Computed values

Task: estimate the CCSD(T)//ωB97X-D3(BJ) result for the unimolecular decomposition of Si2H6 to 2 SiH3 in the gas phase (remark: not checked against measurements).
Answer: bond dissociation energy at 0 K 3.23 eV

Q: What does r²SCAN give for an O atom (bonded to 1 Ga and 2 Zn; 2.81 Å from the defect) at an O vacancy holding one H (charge +1; as H on metal; the missing O was bonded to 2 Ga and 1 Zn; nearest metals Ga at 1.9 Å, Zn at 2.7 Å, Ga at 3.1 Å, Zn at 3.2 Å and Ga at 3.3 Å) in low-density amorphous InGaZnO4 (5.24 g/cm³) (remark: not checked against measurements; a learned potential made the glass; without the cell's charged background, about 0.2 eV higher per unit of positive charge; with the core hole its sign may differ)?
A: The initial-state O 1s core-level binding energy shift relative to the O average in the defect-free film is -0.16 eV and the initial-state ΔBE(O 1s) vs. the same atom without the defect is -0.07 eV.

Task: estimate the r²SCAN result for the ISF in Ga0.25Al0.75Sb (zinc blende, random alloy, (111) fault plane) (no segregation) (remark: this method missed its lab check).
Answer: SFE 32.4 mJ/m²

Q: What does TASK on r2SCAN geometries give for P-doped SiGe (F-43m, 7.3×10²⁰ cm⁻³, 3.12% of Ge sites substituted) (ordered alloy, periodically repeated neutral dopants, lattice constants fixed at the undoped r2SCAN values, no SOC) (remark: not checked against measurements)?
A: The height of the Fermi level above the conduction band bottom for rigid-band doping of the pure crystal to the same free-electron density is 0.237 eV and the D(E_F) for rigid bands of the pure host at matched electron density is 4.6e+21 per eV per cm³.

Q: What does LC-ωPBE-D3(BJ)/SMD//B3LYP-D4 give for the breaking of the B-N bond in a cluster model of SiBN, B(OH)2-NHSiH3, on reaction with F⁻ in the aqueous phase (3 added explicit waters, c(etchant) = 1 mol/L, associative path instead of the lowest path located) (remark: this method missed its lab check)?
A: The ΔG‡(25 °C, largest rise from reactants or any earlier minimum) is 89.4 kJ/mol.

Q: What does harmonic transition-state theory on RPBE//rev-vdW-DF2 give for SiH3CH3* -> SiH2CH3* + H* on RhSi(011) with the MnP structure, Si-terminated, in the b < a < c setting?
A: The log10 of the reverse rate coefficient in s⁻¹ per surface site at 300 °C, for unit coverages of the reacting species is 4.9 and the log10 of the reactive sticking probability at 300 °C is -5.1.

Q: What does DD-r2SCAN give for a substitutional germanium impurity at the aluminum site neighboring the aluminum vacancy in wurtzite aluminum nitride (energetically preferred configuration in each charge state) (remark: not checked against measurements)?
A: The lowest eigenvalue of the elastic dipole tensor in charge state -1, with the Fermi level at the VBM (positive for lattice expansion) is -4.4 eV, the median eigenvalue of P_ij for q = -1 and E_F = E_v (positive = lattice expansion) is 11.1 eV and the P_1 in the -1 charge state for E_F = E_v (elastic dipole principal values ordered P_1 ≥ P_2 ≥ P_3, positive for dilatation of the crystal) is 11.3 eV.

Q: What does r2SCAN on r2SCAN+rVV10 geometries give for a surface Cu atom (bonded to 9 Cu, and to Co of the adsorbate; level with the adsorbate-free surface's top heavy atom) beside intact adsorbed CoCp(CO)2 on bare Cu(111) (coverage 1.14 per nm²)?
A: The initial-state Bader charge of Cu (no core hole) is -0.01 e and the Bader charge on Cu in the core-hole state, including the charge of the hole is 0.50 e.

Q: What does r²SCAN give for a Ga atom (bonded to 5 O; 2.94 Å from the defect) at interstitial H (charge -1; as a hydroxyl; nearest metals Zn at 2.4 Å, In at 2.6 Å, Zn at 2.6 Å, In at 2.7 Å and Zn at 2.9 Å) in amorphous mixed oxide of indium, gallium and zinc in the atomic proportions 5:1:3 (remark: such values missed their lab check; a learned potential made the glass; it may ionize in a larger cell; metals trap two of the electrons, and in HSE06 such forms are almost never as stable as charge +1; includes a lasting rearrangement of the glass)?
A: The C_Q (e²qQ/h) of ⁷¹Ga is -5.6 MHz and the η (EFG) is 0.67.

Task: estimate the r2SCAN+rVV10 on r2SCAN geometries result for the recoil ejection of O from the surface of surface obtained by adding 3.5 O atoms per nm² to bare W(110) (0.85 nm² slab at 0 K, outermost O launched along the outward normal, 3 bonds to substrate W) (remark: the same calculation in r2SCAN missed its lab check on differences between elements' cohesive energies).
Answer: rigid dissociation energy for loss of neutral O (no atoms relaxed) 7.59 eV

Q: What does rev-vdW-DF2 give for the reaction NbH3(cyclo[CCHCHCHCH])(Cp)* → NbH3(Cp)* + cyclo[CCHCHCHCH]* on Si-terminated NbSi2(10-12) (remark: this method puts whole depositions too far uphill; the surface itself rearranges)?
A: The reaction energy with each species adsorbed separately is -1.11 eV.

Task: estimate the r2SCAN+rVV10 result for a free-standing (-111) slab of monoclinic (P21/c) HfO2 with 6 cation layers (clean film with 1 Ca on the Hf sublattice and 1 O vacancy per cell (A = 44 Å²), Ca in the center layers) (remark: not checked against measurements).
Answer: average effective coordination number (ECN) of calcium atoms 5.9, ⟨d_bond⟩ of Ca 2.279 angstrom, average net Bader charge per Ca atom 1.58 e, minimum distance between Ca and the oxygen vacancy 1.95 angstrom and mean change in the vectors of bonds distant from the dopant sites 0.04 angstrom

Task: estimate the PBEsol on HSE06 geometries result for a substitutional arsenic impurity at the silicon site neighboring the nitrogen interstitial in 4H-silicon carbide (space group P63mc) (4H polytype, charge +1, spin 1/2, on the quasi-cubic site of Si, about C1 symmetry, nucleus: C with 3 Si at 1.87 to 1.92 Å and 1 As at 1.89 Å, 2.84 Å from the atom with the most spin).
Answer: ¹³C isotropic hyperfine parameter a_iso 12.8 MHz, anisotropic ¹³C HFC A_aniso (A∥ = A_iso + 2A_aniso) 3.08 MHz and Voronoi spin population of the atom 0.028 electrons

Q: What does HSE06-D3(BJ)//r2SCAN+rVV10 give for the reaction O-H* + Hf(NMe2)4 → O-Hf(NMe2)3* + HNMe2 (Hf(NMe2)4 = tetrakis(dimethylamido)hafnium) at a full inhibitor layer of butyltrihydroxysilane (bound by Si(nBu)(OH)3 + H* → SiC4H11O2* + H2O; 2.8 per nm²), less one molecule per cell, on a-SiO2 with a surface OH coverage of 4.1 per nm² (slab cell with a surface area of 1.45 nm²) (remark: not checked against measurements; one patch of a glass that a learned potential made; the slab has a lower form)?
A: The reaction energy to the adsorbed products, relative to the separated reactants is -2.54 eV and the net reaction energy with reactants and products at infinite separation is -1.91 eV.

Q: What does HSE06 on r2SCAN geometries give for a Zn atom (bonded to 4 O; 3.99 Å from the defect) at interstitial H (charge -1; as a hydroxyl; nearest metals Ga at 2.4 Å, Ga at 2.5 Å, Zn at 2.6 Å, Zn at 2.7 Å and In at 2.8 Å) in amorphous mixed oxide of indium, gallium and zinc in the atomic proportions 1:3:2 (remark: such values missed their lab check; a learned potential made the glass; metals trap two of the electrons, and in HSE06 such forms are almost never as stable as charge +1)?
A: The ⁶⁷Zn quadrupolar coupling constant C_Q is 24.2 MHz.

Q: What does rev-vdW-DF2 give for CH3C adsorbed on Si-terminated HfSi(210) (axes b < c < a)?
A: The q_Bader(ads) is -1.47 e, the work function change upon adsorption at one adsorbate per 1.07 nm² is -0.19 eV and the maximum harmonic vibrational wavenumber of the adsorbate is 2976 cm-1.